Simulation summary

Crystal & Symmetry & Functional & Result \\
\hline
Bi2MgS4 & Fd-3m, #227 & r²SCAN+rVV10 & density 5.24 g/cm³; energy above competing phases 63 meV/atom; cohesive energy 3.49 eV/atom \\
Li2CaTiO4 & Pnma & r2SCAN & density 2.95 g/cm³; energy above competing phases 32 meV/atom; cohesive energy 5.59 eV/atom \\
MoCr3Ge4 & R3, #146 & PBEsol & density 8.25 g/cm³; energy above competing phases 113 meV/atom; states at Fermi level 0.80 per eV per atom \\
LiSr2Zn2GaN4 & P21/m, #11 & r2SCAN & density 5.51 g/cm³; energy above competing phases 24 meV/atom; cohesive energy 3.60 eV/atom \\